adatom-bearing Cu(111), added Cu atom (originally bonded to 3 Cu) carrying 1 I and 1 PMe3, cell area 1.37 nm² / r2SCAN+rVV10 / Bader charge of the Cu atom 0.18 e / total Bader charge of the ligands -0.12 e / displacement of the Cu atom away from the surface 0.11 Å / shortest surface bond of the Cu atom 2.41 Å / remaining surface coordination of the Cu atom, ligands excluded 3
zinc-blende boron nitride, Cu interstitial defect / r²SCAN (remark: may be far off, from a poor partition) / QTAIM charge of the Cu atom with the defect in the +2 charge state 0.92 e / QTAIM charge of the Cu atom with the defect in the +1 charge state 0.54 e / QTAIM charge of the Cu atom with the defect in the -1 charge state 0.52 e
boron carbide in Cm, Cu interstitial defect / r²SCAN / QTAIM charge of the Cu atom with the defect in the +1 charge state 0.49 e / QTAIM charge of the Cu atom with the defect in the -1 charge state 0.54 e
monoclinic ZrO2 in P21/c, interstitial Cu / r²SCAN / QTAIM charge of the Cu atom with the defect in the +3 charge state 1.20 e / QTAIM charge of the Cu atom with the defect in the +2 charge state 1.05 e / QTAIM charge of the Cu atom with the defect in the +1 charge state 0.66 e / QTAIM charge of the Cu atom with the defect in the -1 charge state 0.05 e
HfZrO4 in P21, interstitial Cu, an ordered alloy / r²SCAN / QTAIM charge of the Cu atom with the defect in the +3 charge state 1.19 e / QTAIM charge of the Cu atom with the defect in the +2 charge state 1.03 e / QTAIM charge of the Cu atom with the defect in the +1 charge state 0.67 e / QTAIM charge of the Cu atom with the defect in the -1 charge state -0.03 e
zinc-blende boron phosphide, Cu substituting for B / r²SCAN / QTAIM charge of the Cu atom with the defect in the +1 charge state 0.18 e / QTAIM charge of the Cu atom with the defect in the 0 charge state 0.12 e / QTAIM charge of the Cu atom with the defect in the -2 charge state 0.05 e
CuCl$_2$(001) facet, top Cu atom (originally bonded to 4 Cl) carrying 2 dmae (the surface has 2 Cl fewer; dmae = 2-dimethylaminoethoxide), cell area 1.67 nm² / r2SCAN+rVV10 (remark: a ligand is more a radical than an anion; a lower magnetic state may exist; a state may be metastable; its electronic state is in doubt) / Bader charge of the Cu atom 1.09 e / total Bader charge of the ligands -0.75 e / displacement of the Cu atom away from the surface 0.01 Å / shortest surface bond of the Cu atom 2.30 Å / remaining surface coordination of the Cu atom, ligands excluded 2
ordered Ge$_{0.25}$Si$_{0.75}$ in P-4m2, Cu substituting for Ge, chemically ordered alloy / r²SCAN (remark: may be far off, from a poor partition) / QTAIM charge of the Cu atom with the defect in the 0 charge state -0.34 e / QTAIM charge of the Cu atom with the defect in the -1 charge state -0.39 e / QTAIM charge of the Cu atom with the defect in the -2 charge state -0.40 e
tantalum(V) nitride in Cmcm, Cu interstitial defect / r²SCAN / QTAIM charge of the Cu atom with the defect in the +3 charge state 0.89 e / QTAIM charge of the Cu atom with the defect in the +2 charge state 0.83 e / QTAIM charge of the Cu atom with the defect in the +1 charge state 0.60 e
periclase (magnesium oxide), Cu substituting for Mg / r²SCAN / QTAIM charge of the Cu atom with the defect in the +2 charge state 1.43 e / QTAIM charge of the Cu atom with the defect in the +1 charge state 1.38 e / QTAIM charge of the Cu atom with the defect in the 0 charge state 1.14 e / QTAIM charge of the Cu atom with the defect in the -1 charge state 0.62 e
zinc-blende GaAs in F-43m, interstitial Cu / r²SCAN / QTAIM charge of the Cu atom with the defect in the +1 charge state 0.21 e
zinc-blende gallium antimonide, Cu interstitial defect / r2SCAN+rVV10 (remark: the guest may have taken a host atom's site) / QTAIM charge of the Cu atom with the defect in the -1 charge state -0.07 e
zinc-blende ZnTe, Cu substituting for Zn / r2SCAN+rVV10 / QTAIM charge of the Cu atom with the defect in the 0 charge state 0.25 e / QTAIM charge of the Cu atom with the defect in the -1 charge state 0.20 e
bromellite (beryllium oxide), Cu interstitial defect / r²SCAN (remark: may be far off, from a poor partition) / QTAIM charge of the Cu atom with the defect in the +3 charge state 1.35 e / QTAIM charge of the Cu atom with the defect in the +2 charge state 1.10 e / QTAIM charge of the Cu atom with the defect in the +1 charge state 0.56 e / QTAIM charge of the Cu atom with the defect in the -1 charge state 0.07 e
zirconium silicate in I4$_1$/amd, Cu interstitial defect / r²SCAN (remark: this charge state isn't settled) / QTAIM charge of the Cu atom with the defect in the -2 charge state -0.12 e / QTAIM charge of the Cu atom with the defect in the -3 charge state -0.41 e
Cu$_2$O (111) surface, no adsorbates, top Cu atom (originally bonded to 1 O) carrying 1 CH3COO (the surface has 1 H on its O atoms), cell area 1.24 nm² / r2SCAN+rVV10 (remark: a state may be metastable; another spin state is close in energy; its electronic state is in doubt) / Bader charge of the Cu atom 0.59 e / total Bader charge of the ligands -0.65 e / displacement of the Cu atom away from the surface 0.18 Å / shortest surface bond of the Cu atom 1.85 Å / remaining surface coordination of the Cu atom, ligands excluded 1
hexagonal molybdenum disilicide, Cu interstitial defect / r²SCAN (remark: may be far off, from a poor partition) / QTAIM charge of the Cu atom with the defect in the +1 charge state -1.94 e
wurtzite indium nitride in P6$_3$mc, Cu substituting for In / r²SCAN / QTAIM charge of the Cu atom with the defect in the +2 charge state 0.81 e / QTAIM charge of the Cu atom with the defect in the +1 charge state 1.09 e / QTAIM charge of the Cu atom with the defect in the 0 charge state 1.05 e
Ge4Se3S in P-1, Cu on Ge's site, an ordered alloy, on the 2i site with 1 S + 2 Se neighbours at a mean 2.53 Å / r2SCAN+rVV10 / QTAIM charge of the Cu atom with the defect in the 0 charge state 0.48 e / QTAIM charge of the Cu atom with the defect in the -1 charge state 0.41 e / QTAIM charge of the Cu atom with the defect in the -3 charge state 0.23 e